Relaxed structures from a DFT study of these cases:
- a C dangling bond (backed by three Si, a C adatom over a second-layer C) with added F near the interface of SiO2 on the polar faces of 4H-SiC (model 2)
- a C dangling bond (backed by three Si, a C adatom over a second-layer C) near the interface of SiO2 on the polar faces of 4H-SiC (model 2)

They can include metastable forms and reference structures, such as a clean host or a free molecule. Learned potentials proposed many of the starting structures, and made any amorphous part.

A periodic cell (C91FH7O62Si119), relaxed in r2SCAN:
280
Lattice="11.0972 0 0 -0.4268 11.089 0 -0.5752 0.4311 25.8088" pbc="T T T"
C 1.585 0.623 0.677
C 9.679 1.323 0.658
C 3.685 2.869 0.7
C 8.816 4.263 0.727
C 5.816 5.072 0.706
C 2.789 5.8 0.721
C 7.07 10.178 0.676
C 4.119 10.987 0.693
C 6.683 2.066 0.766
C 0.701 3.564 0.806
C -0.188 6.511 0.77
C 7.954 7.257 0.766
C 4.96 7.997 0.752
C 1.957 8.74 0.771
C 10.097 9.478 0.772
Si 3.262 1.137 1.339
Si 0.281 1.827 1.342
Si 8.393 2.546 1.341
Si 5.398 3.313 1.318
Si 7.546 5.527 1.339
Si 4.507 6.291 1.343
Si 3.679 9.23 1.306
Si 0.705 9.992 1.337
Si 8.806 10.701 1.293
Si 6.252 0.356 1.352
Si 2.401 4.074 1.379
Si 10.505 4.783 1.398
Si 1.524 7.026 1.378
Si 9.651 7.759 1.37
Si 6.66 8.463 1.364
C 6.246 0.354 3.24
C 3.262 1.115 3.232
C 0.27 1.832 3.237
C 8.388 2.567 3.236
C 5.396 3.329 3.22
C 7.527 5.527 3.237
C 4.526 6.276 3.238
C 3.683 9.25 3.217
C 0.696 9.99 3.235
C 8.788 10.709 3.206
C 2.404 4.064 3.261
C 10.509 4.794 3.275
C 1.543 7.021 3.261
C 9.657 7.755 3.258
C 6.669 8.488 3.252
Si 1.553 0.613 3.87
Si 9.659 1.337 3.858
Si 6.674 2.088 3.855
Si 3.691 2.836 3.871
Si 0.696 3.56 3.882
Si 8.801 4.293 3.875
Si 5.815 5.047 3.86
Si 2.825 5.788 3.88
Si -0.161 6.526 3.885
Si 7.951 7.256 3.87
Si 4.955 8.006 3.857
Si 1.974 8.756 3.86
Si 10.084 9.487 3.854
Si 7.096 10.214 3.862
Si 4.109 10.964 3.86
C 9.664 1.347 5.747
C 6.668 2.094 5.745
C 5.813 5.042 5.75
C 4.954 8.002 5.743
C 1.973 8.751 5.749
C 10.088 9.488 5.744
C 7.099 10.224 5.745
C 4.106 10.967 5.748
C 1.552 0.616 5.761
C 3.687 2.831 5.762
C 0.697 3.564 5.77
C 8.802 4.296 5.76
C 2.826 5.782 5.762
C -0.154 6.523 5.765
C 7.953 7.255 5.753
Si 10.94 0.119 6.391
Si 7.954 0.869 6.371
Si 4.966 1.6 6.392
Si 1.979 2.337 6.403
Si 10.086 3.07 6.397
Si 7.094 3.816 6.394
Si 4.109 4.557 6.398
Si 1.123 5.291 6.404
Si 9.239 6.02 6.383
Si 6.239 6.766 6.372
Si 3.242 7.51 6.376
Si 0.267 8.252 6.386
Si 8.383 8.989 6.366
Si 5.385 9.73 6.366
Si 2.401 10.472 6.391
C 8.383 8.989 8.249
C 7.957 0.883 8.256
C 4.968 1.603 8.292
C 1.979 2.339 8.302
C 10.089 3.074 8.297
C 7.094 3.821 8.295
C 4.106 4.559 8.299
C 1.125 5.29 8.305
C 9.251 6.012 8.266
C 6.24 6.764 8.259
C 3.231 7.505 8.259
C 0.266 8.25 8.284
C 5.384 9.727 8.251
C 2.399 10.472 8.288
C -0.588 11.209 8.29
Si 7.971 7.245 8.841
Si 4.936 7.989 8.848
Si 7.103 10.244 8.832
Si 1.544 0.614 8.923
Si 9.659 1.355 8.92
Si 6.677 2.098 8.921
Si 3.687 2.834 8.929
Si 0.698 3.568 8.935
Si 8.807 4.302 8.924
Si 5.811 5.051 8.924
Si 2.826 5.791 8.934
Si -0.153 6.524 8.924
Si 1.972 8.743 8.909
Si 10.082 9.479 8.905
Si 4.114 10.959 8.9
C 7.979 7.237 10.69
C 4.928 7.979 10.704
C 7.107 10.25 10.68
C 1.54 0.617 10.818
C 9.658 1.353 10.821
C 6.684 2.096 10.824
C 3.688 2.835 10.823
C 0.696 3.574 10.831
C 8.803 4.305 10.823
C 5.807 5.048 10.83
C 2.824 5.796 10.843
C -0.15 6.53 10.827
C 1.979 8.748 10.799
C 10.083 9.475 10.8
C 4.12 10.957 10.789
Si 6.671 8.491 11.144
Si 6.269 0.351 11.402
Si 3.26 1.099 11.426
Si 7.521 5.561 11.419
Si 9.639 7.746 11.423
Si 3.702 9.22 11.405
Si 0.699 9.971 11.437
Si 8.787 10.703 11.404
Si 0.26 1.857 11.473
Si 8.39 2.582 11.487
Si 5.397 3.313 11.475
Si 2.404 4.067 11.475
Si 10.506 4.806 11.461
Si 4.533 6.29 11.469
Si 1.554 7.046 11.482
C 6.67 8.482 12.876
C 6.294 0.325 13.309
C 3.271 1.085 13.309
C 7.504 5.59 13.315
C 3.744 9.218 13.306
C 0.701 9.969 13.335
C 8.771 10.672 13.3
C 0.248 1.868 13.398
C 8.403 2.584 13.432
C 5.405 3.292 13.401
C 2.41 4.07 13.379
C 10.494 4.821 13.355
C 1.554 7.085 13.406
C 9.612 7.745 13.356
C 4.54 6.298 13.452
Si 7.05 10.008 13.826
Si 1.545 0.618 13.926
Si 7.794 7.409 13.851
Si 5.169 8.065 13.857
Si 10.072 9.459 13.882
Si 4.163 10.948 13.852
Si 9.655 1.27 14.012
Si 6.703 2.028 13.998
Si 3.675 2.795 13.965
Si 0.68 3.611 14.011
Si 8.777 4.372 13.98
Si 5.836 5.044 13.966
Si 2.798 5.813 14.044
Si -0.177 6.549 13.972
Si 2.046 8.832 14.024
C 6.652 8.517 15.142
H 1.516 0.617 15.392
O 9.969 9.432 15.512
O 4.271 10.874 15.48
O 9.742 0.92 15.64
O 6.775 1.873 15.628
O 3.605 2.659 15.59
O 8.606 4.544 15.619
O 6.003 5.062 15.601
O -0.051 6.423 15.611
O 0.69 3.881 15.656
O 2.507 5.763 15.688
O 2.243 9.215 15.66
Si 1.015 5.375 16.281
F 6.609 8.538 16.479
Si 3.199 10.248 16.52
Si 9.61 10.637 16.504
Si 7.305 4.843 16.554
Si 3.582 2.015 17.064
O 2.94 0.503 17.164
Si 6.6 2.117 17.219
O 8.347 10.245 17.448
O 7.505 6.088 17.538
O -0.227 10.785 17.498
O 5.075 1.879 17.643
O 7.022 3.627 17.552
O 4.07 9.512 17.654
O 0.856 5.495 17.881
O 2.786 3.075 17.997
O 7.536 1.254 18.177
O 5.678 7.589 18.656
Si 7.936 11.11 18.76
O 0.749 1.812 18.85
Si 6.907 6.606 18.944
Si 4.442 8.577 18.901
Si 0.182 0.35 18.968
O 3.15 7.654 19.136
Si 1.931 2.76 19.334
O 9.746 0.439 19.488
Si 0.554 5.398 19.478
O 8.107 7.459 19.585
O 10.114 5.765 19.868
O -0.483 8.348 19.93
O 7.049 10.389 19.891
O 1.095 3.972 19.97
O 6.44 5.417 19.974
O 0.694 10.64 20.019
O 3.843 5.314 20.239
Si 9.511 7.216 20.309
O 4.721 9.39 20.277
O 5.339 0.846 20.375
O 2.919 2.092 20.415
O 1.411 6.39 20.419
Si 2.982 6.67 20.394
Si 5.696 10.583 20.755
Si 5.243 4.852 20.915
Si 0.208 9.424 20.939
Si 4.346 1.864 21.127
O 5.184 3.251 21.116
O 3.503 7.383 21.744
O 1.407 8.854 21.838
O 9.187 7.444 21.89
O 10.146 9.893 21.977
O 6.034 10.623 22.343
O 5.355 5.446 22.427
O 3.983 1.199 22.564
Si 2.709 8.418 22.677
Si 9.353 8.77 22.816
O 3.552 9.719 23.118
O 8.009 9.401 23.409
Si 6.999 10.644 23.639
Si 3.095 11.181 23.637
O 8.141 1.003 23.775
Si 5.496 4.71 23.851
O 1.479 11.056 23.874
O 4.579 3.372 24.045
O 7.012 4.2 23.959
O -0.425 1.147 24.088
O 1.891 2.494 24.129
O 2.698 4.935 24.064
O 2.434 7.636 24.061
O 10.235 8.308 24.094
O 9.358 3.378 24.206
O 0.443 6.018 24.238
O 8.954 6.018 24.213
Si 1.089 1.158 24.627
Si 9.281 1.806 24.6
Si 3.069 3.467 24.66
Si 8.384 4.586 24.693
Si 1.986 6.224 24.695
Si 10.253 6.832 24.751
O 6.238 10.379 25.047
O 4.146 0.563 25.06
O 5.216 5.776 25.06
H 6.102 2.44 25.482
H 0.124 4.016 25.52
H 7.358 7.713 25.478
H 4.42 8.415 25.467
H 1.347 9.156 25.486
H 9.549 9.865 25.489

A periodic cell (C91FH7O62Si119, charge +1, net moment 1 μB), relaxed in r2SCAN:
280
Lattice="11.0972 0 0 -0.4268 11.089 0 -0.5752 0.4311 25.8088" pbc="T T T"
C 1.586 0.623 0.674
C 9.681 1.327 0.654
C 3.685 2.869 0.696
C 8.816 4.266 0.723
C 5.818 5.072 0.697
C 2.787 5.8 0.717
C 4.957 7.995 0.746
C 7.068 10.175 0.659
C 4.122 10.981 0.677
C 6.686 2.067 0.762
C 0.7 3.565 0.803
C -0.19 6.512 0.766
C 7.952 7.259 0.761
C 1.953 8.738 0.766
C 10.093 9.48 0.767
Si 3.259 1.143 1.335
Si 0.281 1.831 1.34
Si 8.394 2.552 1.339
Si 5.395 3.317 1.314
Si 7.545 5.529 1.336
Si 4.501 6.29 1.338
Si 3.672 9.229 1.302
Si 0.702 9.995 1.333
Si 8.806 10.709 1.289
Si 6.249 0.365 1.353
Si 2.399 4.076 1.376
Si 10.503 4.786 1.395
Si 1.519 7.025 1.375
Si 9.649 7.761 1.366
Si 6.654 8.463 1.361
C 6.247 0.355 3.235
C 3.265 1.114 3.226
C 0.272 1.832 3.235
C 8.389 2.568 3.233
C 5.397 3.328 3.216
C 7.527 5.528 3.234
C 4.526 6.274 3.233
C 6.668 8.488 3.247
C 3.682 9.249 3.212
C 0.696 9.989 3.231
C 8.788 10.71 3.201
C 2.405 4.062 3.258
C 10.51 4.793 3.272
C 1.543 7.02 3.258
C 9.657 7.755 3.255
Si 1.554 0.611 3.869
Si 9.662 1.337 3.858
Si 6.678 2.088 3.856
Si 3.694 2.835 3.87
Si 0.697 3.559 3.882
Si 8.803 4.293 3.874
Si 5.817 5.046 3.859
Si 2.826 5.785 3.879
Si -0.16 6.524 3.884
Si 7.953 7.254 3.869
Si 4.956 8.003 3.855
Si 1.974 8.753 3.859
Si 10.085 9.485 3.852
Si 7.098 10.211 3.861
Si 4.11 10.96 3.86
C 9.664 1.347 5.745
C 6.668 2.095 5.743
C 5.813 5.042 5.747
C 4.953 8.002 5.74
C 1.973 8.751 5.746
C 10.088 9.489 5.74
C 7.099 10.225 5.742
C 4.106 10.967 5.746
C 1.553 0.616 5.758
C 3.687 2.83 5.76
C 0.697 3.564 5.769
C 8.802 4.297 5.758
C 2.825 5.782 5.76
C -0.154 6.523 5.763
C 7.952 7.256 5.75
Si 10.941 0.118 6.391
Si 7.956 0.868 6.372
Si 4.967 1.599 6.393
Si 1.98 2.336 6.403
Si 10.087 3.069 6.398
Si 7.095 3.815 6.395
Si 4.109 4.556 6.399
Si 1.123 5.29 6.405
Si 9.24 6.019 6.384
Si 6.239 6.765 6.372
Si 3.243 7.508 6.377
Si 0.268 8.251 6.387
Si 8.384 8.988 6.367
Si 5.386 9.728 6.367
Si 2.402 10.47 6.392
C 8.383 8.99 8.247
C 5.383 9.727 8.249
C 7.956 0.884 8.255
C 4.968 1.603 8.291
C 1.978 2.339 8.3
C 10.089 3.075 8.296
C 7.094 3.822 8.294
C 4.105 4.559 8.298
C 1.125 5.291 8.303
C 9.251 6.013 8.265
C 6.24 6.764 8.257
C 3.23 7.505 8.258
C 0.265 8.251 8.283
C 2.399 10.472 8.287
C -0.588 11.209 8.289
Si 7.969 7.247 8.843
Si 7.102 10.246 8.835
Si 1.543 0.616 8.926
Si 9.657 1.356 8.923
Si 6.676 2.099 8.924
Si 3.686 2.835 8.932
Si 0.696 3.57 8.938
Si 8.805 4.303 8.927
Si 5.809 5.053 8.928
Si 2.825 5.792 8.937
Si -0.154 6.526 8.927
Si 4.934 7.99 8.85
Si 1.97 8.745 8.912
Si 10.08 9.48 8.908
Si 4.113 10.96 8.903
C 7.98 7.236 10.69
C 4.927 7.978 10.704
C 7.108 10.25 10.679
C 1.54 0.617 10.818
C 9.659 1.353 10.821
C 6.684 2.095 10.824
C 3.688 2.834 10.823
C 0.696 3.574 10.831
C 8.803 4.305 10.823
C 5.807 5.048 10.83
C 2.825 5.796 10.843
C -0.15 6.529 10.827
C 1.979 8.748 10.799
C 10.083 9.474 10.799
C 4.121 10.956 10.788
Si 6.669 8.492 11.147
Si 6.268 0.352 11.408
Si 3.259 1.1 11.43
Si 7.52 5.562 11.424
Si 9.638 7.746 11.428
Si 3.701 9.221 11.409
Si 0.698 9.972 11.442
Si 8.785 10.704 11.408
Si 0.26 1.858 11.478
Si 8.389 2.583 11.492
Si 5.396 3.314 11.48
Si 2.403 4.068 11.48
Si 10.505 4.807 11.466
Si 4.531 6.29 11.476
Si 1.553 7.048 11.488
C 6.67 8.481 12.877
C 6.295 0.325 13.31
C 3.271 1.084 13.311
C 7.504 5.59 13.316
C 3.745 9.217 13.306
C 0.701 9.969 13.336
C 8.771 10.671 13.3
C 0.248 1.868 13.398
C 8.403 2.583 13.433
C 5.405 3.291 13.402
C 2.41 4.07 13.38
C 10.494 4.821 13.355
C 1.554 7.086 13.408
C 9.612 7.745 13.356
C 4.54 6.298 13.454
Si 7.052 10.007 13.831
Si 1.546 0.617 13.932
Si 7.795 7.408 13.856
Si 5.17 8.064 13.863
Si 10.074 9.458 13.886
Si 4.164 10.946 13.858
Si 9.656 1.268 14.018
Si 6.704 2.026 14.005
Si 3.675 2.794 13.971
Si 0.681 3.611 14.017
Si 8.778 4.371 13.985
Si 5.837 5.042 13.973
Si -0.176 6.548 13.978
Si 2.047 8.832 14.03
Si 2.798 5.811 14.051
C 6.654 8.516 15.146
H 1.515 0.617 15.397
O 9.968 9.43 15.513
O 4.273 10.871 15.483
O 9.742 0.917 15.641
O 6.776 1.872 15.631
O 3.603 2.66 15.592
O 8.609 4.545 15.62
O 6.007 5.06 15.604
O -0.05 6.422 15.613
O 0.689 3.881 15.658
O 2.505 5.762 15.691
O 2.243 9.218 15.66
Si 1.013 5.374 16.289
F 6.612 8.538 16.48
Si 3.199 10.249 16.527
Si 9.611 10.635 16.51
Si 7.309 4.843 16.561
Si 3.58 2.019 17.07
O 2.94 0.506 17.163
Si 6.602 2.116 17.225
O 8.347 10.242 17.449
O 7.508 6.091 17.539
O -0.224 10.785 17.497
O 5.075 1.885 17.644
O 7.03 3.624 17.554
O 4.069 9.51 17.657
O 0.851 5.494 17.887
O 2.784 3.079 18
O 7.533 1.247 18.179
O 5.676 7.587 18.652
O 0.749 1.814 18.848
Si 7.937 11.106 18.763
Si 6.906 6.606 18.945
Si 4.441 8.572 18.903
Si 0.184 0.351 18.968
O 3.149 7.65 19.138
Si 1.928 2.762 19.337
O 9.748 0.437 19.488
Si 0.548 5.397 19.485
O 8.103 7.461 19.59
O 10.11 5.766 19.875
O -0.486 8.35 19.933
O 7.051 10.385 19.894
O 1.091 3.971 19.976
O 6.439 5.414 19.97
O 0.697 10.642 20.018
O 3.84 5.308 20.24
Si 9.508 7.218 20.313
O 4.72 9.385 20.28
O 5.337 0.842 20.374
O 2.918 2.093 20.416
O 1.408 6.39 20.423
Si 2.979 6.664 20.393
Si 5.695 10.58 20.75
Si 5.243 4.849 20.91
Si 0.21 9.427 20.937
Si 4.346 1.863 21.123
O 5.187 3.249 21.12
O 3.501 7.376 21.746
O 1.409 8.86 21.839
O 9.183 7.451 21.895
O 10.151 9.9 21.979
O 6.034 10.622 22.343
O 5.359 5.444 22.423
O 3.985 1.2 22.566
Si 2.709 8.415 22.672
Si 9.357 8.777 22.815
O 3.558 9.713 23.121
O 8.019 9.413 23.426
Si 7.001 10.65 23.63
Si 3.099 11.175 23.627
O 8.133 1.013 23.779
Si 5.498 4.708 23.842
O 1.486 11.054 23.88
O 4.582 3.37 24.049
O 7.013 4.193 23.962
O -0.426 1.144 24.087
O 1.891 2.494 24.128
O 2.702 4.938 24.062
O 2.429 7.64 24.062
O 10.238 8.312 24.095
O 9.366 3.383 24.206
O 0.44 6.012 24.238
O 8.948 6.024 24.213
Si 1.089 1.158 24.619
Si 9.283 1.811 24.592
Si 3.069 3.468 24.652
Si 8.385 4.588 24.685
Si 1.983 6.225 24.686
Si 10.252 6.834 24.742
O 6.235 10.385 25.046
O 4.156 0.554 25.059
O 5.222 5.774 25.057
H 6.105 2.443 25.478
H 0.124 4.018 25.517
H 7.357 7.714 25.473
H 4.418 8.413 25.46
H 1.343 9.154 25.481
H 9.545 9.864 25.484

A periodic cell (C91FH7O62Si119), relaxed in HSE06:
280
Lattice="11.0972 0 0 -0.4268 11.089 0 -0.5752 0.4311 25.8088" pbc="T T T"
C 1.585 0.626 0.695
C 9.678 1.322 0.672
C 3.684 2.873 0.72
C 8.815 4.263 0.745
C 5.816 5.075 0.713
C 2.789 5.805 0.738
C 7.071 10.177 0.674
C 4.117 10.986 0.697
C 6.682 2.068 0.783
C 0.699 3.566 0.821
C -0.189 6.512 0.788
C 7.954 7.257 0.785
C 4.959 7.999 0.771
C 1.958 8.742 0.79
C 10.098 9.478 0.789
Si 5.398 3.318 1.334
Si 3.678 9.233 1.325
Si 8.803 10.7 1.306
Si 6.252 0.354 1.36
Si 3.264 1.139 1.351
Si 0.28 1.829 1.357
Si 8.392 2.546 1.356
Si 2.399 4.078 1.394
Si 10.504 4.784 1.414
Si 7.543 5.528 1.356
Si 4.508 6.292 1.359
Si 1.523 7.028 1.395
Si 9.65 7.76 1.388
Si 6.66 8.466 1.378
Si 0.705 9.994 1.354
C 6.246 0.354 3.247
C 3.263 1.116 3.242
C 0.27 1.834 3.248
C 8.388 2.567 3.247
C 5.396 3.331 3.232
C 7.526 5.528 3.25
C 3.682 9.252 3.23
C 0.696 9.992 3.247
C 8.787 10.71 3.216
C 2.403 4.065 3.273
C 10.508 4.795 3.288
C 4.526 6.277 3.251
C 1.543 7.022 3.274
C 9.657 7.756 3.272
C 6.669 8.49 3.263
Si 1.554 0.615 3.878
Si 9.659 1.338 3.866
Si 6.673 2.088 3.861
Si 3.691 2.838 3.879
Si 0.695 3.561 3.891
Si 8.8 4.293 3.883
Si 5.814 5.048 3.87
Si 2.825 5.789 3.889
Si -0.161 6.527 3.894
Si 7.95 7.257 3.879
Si 4.955 8.008 3.865
Si 1.973 8.758 3.869
Si 10.083 9.489 3.862
Si 7.095 10.215 3.87
Si 4.109 10.966 3.869
C 6.667 2.095 5.749
C 4.953 8.003 5.748
C 10.088 9.49 5.749
C 1.552 0.618 5.766
C 9.664 1.348 5.752
C 3.686 2.832 5.768
C 0.697 3.565 5.776
C 8.801 4.296 5.765
C 5.812 5.043 5.756
C 2.825 5.783 5.768
C -0.154 6.524 5.771
C 7.952 7.255 5.759
C 1.972 8.752 5.754
C 7.099 10.226 5.751
C 4.106 10.969 5.754
Si 10.94 0.12 6.393
Si 7.954 0.871 6.372
Si 4.966 1.601 6.394
Si 1.979 2.338 6.406
Si 10.086 3.07 6.399
Si 7.093 3.816 6.396
Si 4.108 4.558 6.402
Si 1.122 5.292 6.408
Si 9.239 6.02 6.384
Si 6.238 6.767 6.374
Si 3.241 7.51 6.378
Si 0.266 8.254 6.389
Si 8.383 8.99 6.368
Si 5.384 9.731 6.367
Si 2.401 10.473 6.393
C 8.384 8.99 8.246
C 5.383 9.728 8.249
C 7.957 0.886 8.253
C 4.968 1.604 8.291
C 1.979 2.34 8.302
C 10.089 3.075 8.296
C 7.094 3.822 8.294
C 4.106 4.559 8.299
C 1.125 5.291 8.304
C 9.252 6.012 8.263
C 6.24 6.764 8.257
C 3.229 7.505 8.256
C 0.265 8.251 8.283
C 2.399 10.473 8.287
C -0.588 11.21 8.29
Si 7.973 7.245 8.832
Si 4.934 7.989 8.839
Si 7.103 10.247 8.824
Si 1.544 0.615 8.92
Si 9.658 1.356 8.917
Si 6.677 2.099 8.918
Si 3.687 2.835 8.926
Si 0.697 3.569 8.932
Si 8.807 4.303 8.919
Si 5.81 5.052 8.921
Si 2.826 5.792 8.931
Si -0.153 6.525 8.92
Si 1.971 8.744 8.904
Si 10.081 9.479 8.901
Si 4.114 10.96 8.896
C 7.981 7.237 10.678
C 4.925 7.978 10.691
C 7.108 10.253 10.667
C 1.54 0.618 10.812
C 9.658 1.354 10.815
C 6.683 2.096 10.818
C 3.688 2.836 10.817
C 0.696 3.575 10.825
C 8.802 4.306 10.815
C 5.806 5.049 10.823
C 2.824 5.797 10.836
C -0.151 6.531 10.82
C 1.978 8.749 10.791
C 10.083 9.476 10.793
C 4.12 10.957 10.78
Si 6.671 8.491 11.117
Si 6.269 0.351 11.391
Si 3.26 1.099 11.416
Si 7.521 5.563 11.407
Si 9.639 7.748 11.415
Si 3.702 9.22 11.392
Si 0.699 9.971 11.428
Si 8.786 10.703 11.393
Si 0.26 1.857 11.465
Si 8.39 2.583 11.478
Si 5.397 3.314 11.467
Si 2.404 4.068 11.466
Si 10.505 4.807 11.451
Si 4.532 6.291 11.46
Si 1.554 7.047 11.472
C 6.669 8.482 12.845
C 6.296 0.323 13.293
C 3.272 1.083 13.296
C 10.492 4.822 13.342
C 7.504 5.595 13.299
C 9.609 7.747 13.344
C 3.746 9.214 13.288
C 0.7 9.968 13.323
C 8.768 10.672 13.287
C 0.248 1.869 13.385
C 8.404 2.586 13.418
C 5.405 3.292 13.391
C 2.41 4.07 13.367
C 4.539 6.301 13.436
C 1.552 7.086 13.391
Si 7.79 7.415 13.823
Si 5.175 8.066 13.83
Si 7.048 10.003 13.799
Si 4.164 10.943 13.833
Si 1.546 0.617 13.909
Si 5.836 5.049 13.948
Si 10.07 9.462 13.87
Si 9.655 1.27 13.995
Si 6.704 2.026 13.98
Si 3.674 2.793 13.953
Si 0.679 3.614 13.994
Si 8.773 4.375 13.964
Si 2.796 5.814 14.027
Si -0.178 6.55 13.954
Si 2.048 8.831 14.004
C 6.657 8.514 15.103
H 1.519 0.612 15.375
O 9.964 9.443 15.5
O 4.276 10.858 15.458
O 9.743 0.922 15.621
O 6.782 1.869 15.606
O 3.6 2.649 15.576
O 0.686 3.887 15.635
O 8.596 4.549 15.601
O 6.004 5.08 15.58
O -0.052 6.426 15.59
O 2.251 9.206 15.637
O 2.501 5.765 15.667
Si 1.01 5.378 16.259
F 6.626 8.534 16.432
Si 7.297 4.846 16.536
Si 3.208 10.232 16.497
Si 9.608 10.648 16.493
Si 3.587 1.993 17.044
O 2.947 0.484 17.136
Si 6.601 2.114 17.193
O 8.347 10.264 17.442
O 7.001 3.627 17.521
O 7.499 6.073 17.539
O -0.235 10.8 17.49
O 5.082 1.853 17.612
O 4.072 9.494 17.634
O 0.849 5.493 17.858
O 2.803 3.042 17.995
O 7.544 1.271 18.159
O 5.701 7.597 18.648
Si 7.938 11.131 18.75
O 0.766 1.8 18.869
Si 6.908 6.592 18.945
Si 4.462 8.579 18.888
Si 0.177 0.348 18.966
O 3.181 7.648 19.133
Si 1.948 2.749 19.335
O 9.744 0.46 19.479
Si 0.565 5.394 19.456
O 8.115 7.427 19.593
O 1.117 3.974 19.945
O 10.13 5.747 19.868
O -0.489 8.326 19.94
O 7.054 10.422 19.888
O 6.431 5.415 19.98
O 0.669 10.619 20.017
O 3.848 5.318 20.263
Si 9.516 7.188 20.318
O 4.741 9.404 20.255
O 5.339 0.855 20.4
O 2.928 2.1 20.431
O 1.422 6.394 20.385
Si 2.99 6.675 20.391
Si 5.705 10.594 20.756
Si 5.245 4.855 20.935
Si 0.19 9.408 20.944
O 5.184 3.257 21.142
Si 4.347 1.871 21.151
O 3.49 7.398 21.742
O 1.389 8.851 21.848
O 9.188 7.417 21.896
O 10.126 9.869 21.978
O 6.042 10.62 22.346
O 5.361 5.45 22.445
O 3.981 1.206 22.585
Si 2.694 8.422 22.681
Si 9.339 8.745 22.818
O 3.531 9.726 23.118
O 7.993 9.376 23.404
Si 7.004 10.632 23.643
Si 3.087 11.185 23.651
O 8.158 0.983 23.783
Si 5.494 4.717 23.869
O 1.475 11.07 23.89
O 7.008 4.208 23.981
O -0.419 1.163 24.105
O 4.577 3.384 24.069
O 2.696 4.942 24.087
O 2.43 7.636 24.065
O 10.213 8.298 24.104
O 1.897 2.5 24.153
O 9.343 3.372 24.221
O 8.957 6.009 24.234
O 0.443 6.024 24.26
Si 1.091 1.17 24.646
Si 9.281 1.802 24.613
Si 3.068 3.477 24.683
Si 8.38 4.582 24.712
Si 1.984 6.231 24.712
Si 10.249 6.829 24.769
O 4.141 0.538 25.078
O 5.216 5.772 25.085
O 6.259 10.379 25.06
H 6.1 2.451 25.499
H 0.121 4.02 25.536
H 7.361 7.711 25.498
H 4.416 8.418 25.486
H 1.35 9.158 25.506
H 9.552 9.858 25.507
